First-principles data

Within r²SCAN+rVV10 with HSE06 band edges, monolayer LaOBr stacked on monolayer HfNBr (remark: this method failed a lab check: barrier for holes) is found to have a barrier height for holes going from HfNBr to LaOBr of 0.919 eV.

PtTeSe on Sb2Te2Se was studied in r²SCAN+rVV10 with HSE06 band edges (remark: this method failed a lab check: barrier for holes), where its barrier height for holes going from Sb$_{2}$Te$_{2}$Se to PtTeSe equals 0.302 eV.

monolayer ZrNI stacked on monolayer SnS was studied in r²SCAN+rVV10 with HSE06 band edges (remark: this method failed a lab check: barrier for holes), where its barrier height for holes going from SnS to ZrNI equals 0.342 eV.

monolayer SnO stacked on monolayer ZrNI was studied in r²SCAN+rVV10 with HSE06 band edges (remark: this method failed a lab check: barrier for holes), where its barrier height for holes going from ZrNI to SnO equals 0.703 eV.

Within r²SCAN+rVV10 with HSE06 band edges, monolayer MgCl$_{2}$ stacked on monolayer PtSeS (remark: this method failed a lab check: barrier for holes) is found to have a barrier height for holes going from PtSeS to MgCl$_{2}$ of 2.48 eV.

monolayer LaOBr stacked on monolayer PdSe$_{2}$ was studied in r²SCAN+rVV10 with HSE06 band edges (remark: this method failed a lab check: barrier for holes), where its barrier height for holes going from PdSe$_{2}$ to LaOBr equals 1.98 eV.

CH on MoSTe was studied in r²SCAN+rVV10 with HSE06 band edges (remark: this method failed a lab check: barrier for holes), where its barrier height for holes going from MoSTe to CH equals 0.657 eV.

Within r²SCAN+rVV10 with HSE06 band edges, BiClTe on ZrS3 (remark: this method failed a lab check: barrier for holes) is found to have a barrier height for holes going from ZrS$_{3}$ to BiClTe of -0.647 eV.

Within r²SCAN+rVV10 with HSE06 band edges, monolayer GaTe stacked on monolayer PtTe$_{2}$ (remark: this method failed a lab check: barrier for holes) is found to have a barrier height for holes going from PtTe$_{2}$ to GaTe of 1.15 eV.

Within r²SCAN+rVV10 with HSE06 band edges, monolayer WSeTe stacked on monolayer MoTeSe (remark: this method failed a lab check: barrier for holes) is found to have a barrier height for holes going from MoTeSe to WSeTe of -1.01 eV.

monolayer MoTeS stacked on monolayer HfNI was studied in r²SCAN+rVV10 with HSE06 band edges (remark: this method failed a lab check: barrier for holes), where its barrier height for holes going from HfNI to MoTeS equals 0.981 eV.

CdBr2 on WSi2N4 was studied in r²SCAN+rVV10 with HSE06 band edges (remark: this method failed a lab check: barrier for holes), where its barrier height for holes going from WSi$_{2}$N$_{4}$ to CdBr$_{2}$ equals 2.25 eV.